Computed values

Calculations on WLiNa₃O₅ in P1̄, triclinic with r2SCAN yield a W rms displacement from equilibrium along a, ⟨u_a²⟩^(1/2), at 298 K of 0.073 Å, a square root of the b-axis mean-square displacement of W at 298 K of 0.064 Å, a u_rms of W along c at 298 K of 0.077 Å, an O rms displacement from equilibrium along a, ⟨u_a²⟩^(1/2), at 298 K of 0.083 Å, a square root of the b-axis mean-square displacement of O at 298 K of 0.081 Å and a u_rms of O along c at 298 K of 0.090 Å.

With r2SCAN, we obtain for SrBa₃Si₂ in Pmc2₁, orthorhombic a Ba rms displacement from equilibrium along a, ⟨u_a²⟩^(1/2), at 298 K of 0.136 Å, a square root of the b-axis mean-square displacement of Ba at 298 K of 0.131 Å, a u_rms of Ba along c at 298 K of 0.150 Å, a Sr rms displacement from equilibrium along a, ⟨u_a²⟩^(1/2), at 298 K of 0.181 Å, a square root of the b-axis mean-square displacement of Sr at 298 K of 0.149 Å and a u_rms of Sr along c at 298 K of 0.142 Å.

Calculations on MgSrGe₂O₆ in C2/c, monoclinic with r2SCAN yield a Ge rms displacement from equilibrium along a, ⟨u_a²⟩^(1/2), at 298 K of 0.062 Å, a square root of the b-axis mean-square displacement of Ge at 298 K of 0.069 Å, a u_rms of Ge along c at 298 K of 0.067 Å, an O rms displacement from equilibrium along a, ⟨u_a²⟩^(1/2), at 298 K of 0.085 Å, a square root of the b-axis mean-square displacement of O at 298 K of 0.086 Å and a u_rms of O along c at 298 K of 0.084 Å.

With r2SCAN, we obtain for TaCuS₃ in Pnma, orthorhombic a Cu rms displacement from equilibrium along a, ⟨u_a²⟩^(1/2), at 298 K of 0.103 Å, a square root of the b-axis mean-square displacement of Cu at 298 K of 0.102 Å, a u_rms of Cu along c at 298 K of 0.097 Å, a Ta rms displacement from equilibrium along a, ⟨u_a²⟩^(1/2), at 298 K of 0.092 Å, a square root of the b-axis mean-square displacement of Ta at 298 K of 0.072 Å and a u_rms of Ta along c at 298 K of 0.082 Å.

Calculations on GaRbSbH in P3m1, trigonal with r²SCAN+rVV10 yield a u_rms of H along c at 298 K of 0.162 Å and an rms vibrational amplitude of hydrogen in a direction perpendicular to c at 298 K of 0.195 Å.

Calculations on Ga₂SeS₂ in Cc, monoclinic with r2SCAN yield a S rms displacement from equilibrium along a, ⟨u_a²⟩^(1/2), at 298 K of 0.113 Å, a square root of the b-axis mean-square displacement of S at 298 K of 0.113 Å and a u_rms of S along c at 298 K of 0.126 Å.

With r2SCAN, we obtain for NbMg₂N₃ in C2/c, monoclinic a N rms displacement from equilibrium along a, ⟨u_a²⟩^(1/2), at 298 K of 0.065 Å, a square root of the b-axis mean-square displacement of N at 298 K of 0.071 Å and a u_rms of N along c at 298 K of 0.066 Å.

Calculations on Pu2(CN2)3 in C2/m with r2SCAN yield a Pu rms displacement from equilibrium along a, ⟨u_a²⟩^(1/2), at 298 K of 0.080 Å, a square root of the b-axis mean-square displacement of Pu at 298 K of 0.079 Å, a u_rms of Pu along c at 298 K of 0.074 Å, a C rms displacement from equilibrium along a, ⟨u_a²⟩^(1/2), at 298 K of 0.095 Å, a square root of the b-axis mean-square displacement of C at 298 K of 0.104 Å and a u_rms of C along c at 298 K of 0.076 Å.

Calculations on K2PtH4 in P42/mnm with r2SCAN yield a u_rms of K along c at 298 K of 0.167 Å, an rms vibrational amplitude of potassium in a direction perpendicular to c at 298 K of 0.156 Å, a u_rms of Pt along c at 298 K of 0.139 Å, an rms vibrational amplitude of platinum in a direction perpendicular to c at 298 K of 0.131 Å, a u_rms of H along c at 298 K of 0.192 Å and an rms vibrational amplitude of hydrogen in a direction perpendicular to c at 298 K of 0.213 Å.

Calculations on BaCu2V2O8 in I-42d with r2SCAN yield a u_rms of Ba along c at 298 K of 0.100 Å, an rms vibrational amplitude of barium in a direction perpendicular to c at 298 K of 0.097 Å, a u_rms of Cu along c at 298 K of 0.070 Å, an rms vibrational amplitude of copper in a direction perpendicular to c at 298 K of 0.092 Å, a u_rms of V along c at 298 K of 0.074 Å and an rms vibrational amplitude of vanadium in a direction perpendicular to c at 298 K of 0.076 Å.

Calculations on Sr₆ScCrB₆O₁₈ in R3̄, rhombohedral with r²SCAN+U yield a u_rms of Sr along c at 298 K of 0.080 Å, an rms vibrational amplitude of strontium in a direction perpendicular to c at 298 K of 0.081 Å, a u_rms of Sc along c at 298 K of 0.066 Å, an rms vibrational amplitude of scandium in a direction perpendicular to c at 298 K of 0.070 Å, a u_rms of Cr along c at 298 K of 0.057 Å and an rms vibrational amplitude of chromium in a direction perpendicular to c at 298 K of 0.065 Å.

With r2SCAN, we obtain for Rh₃Fe₂CuS₈ in R3m, rhombohedral a u_rms of Cu along c at 298 K of 0.094 Å, an rms vibrational amplitude of copper in a direction perpendicular to c at 298 K of 0.092 Å, a u_rms of Fe along c at 298 K of 0.086 Å, an rms vibrational amplitude of iron in a direction perpendicular to c at 298 K of 0.089 Å, a u_rms of Rh along c at 298 K of 0.070 Å and an rms vibrational amplitude of rhodium in a direction perpendicular to c at 298 K of 0.065 Å.